Calculated properties

According to HSE06, a pair made of Ca substituting for Hf and N substituting for O in monoclinic HfO2 [P21/c] (charge +1, spin 1, on the O site with 3 Hf at a mean 2.08 Å, about C1 symmetry, nucleus: Hf with 7 O at 2.03 to 2.36 Å, 3.13 Å from the atom with the most spin) (remark: the isotropic part lacks core polarization) has an A_iso(¹⁷⁷Hf) of 12.5 MHz and a ¹⁷⁷Hf anisotropic hyperfine parameter b (A∥ = a + 2b) of 1.66 MHz.